DFT results

| Formula | Space group | experiment | Method | Calculated VBM–CBM gap [eV] |
|---|---|---|---|---|
| potassium tantalum oxide (KTaO$_3$) | Amm2, orthorhombic | KTaO3 (Pm-3m): band gap = 3.4 eV | HSEsol | 3.41 |
| AlNb$_3$Ru$_4$ | P4/mmm, tetragonal | - | HISS | 0.00 |
| AgAu$_2$Pd$_3$Sn$_6$ | C2/m, monoclinic | - | HSE06 hybrid DFT | 0.00 |
| As$_3$GeLiSi | Cc, monoclinic | - | HISS+SOC | 0.75 |